DFT results

Within r2SCAN meta-GGA, Sc-doped InGaZnO4 (R3m, 11.1% of In sites substituted, 1.4×10²¹ cm⁻³) (crystalline, separate Ga and Zn layers, periodic dopants (q = 0), undoped r2SCAN cell, w/o SOC) (remark: not checked against measurements) is found to have a mean energy of the Sc d level in the conduction band relative to the VBM of 5.00 eV, a lower edge of the Sc d level in the conduction band relative to the VBM of 4.71 eV, a Sc d-level top in the CB (relative to VBM) of 5.43 eV, a Sc d-level occupancy (level in the CB) of 0.0 % and a weight on the Sc site of the Sc d level in the CB of 60 %.